We ran r2SCAN on the Ta-Ti-Rh compound Ta₃TiRh₄ [I4/mmm, #139] and found that its lowest optical phonon at the zone centre (negative if imaginary) is 73.94 cm⁻¹.
When TiPd2 [I4/mmm] (+2% uniaxial strain along [100]) is calculated with LAK, the density of states within about 0.2 eV of the Fermi level is 0.545 states/eV per atom, the mean Fermi velocity is 3.489 10⁵ m/s and the uniaxial stress, positive in tension is -1.091 GPa.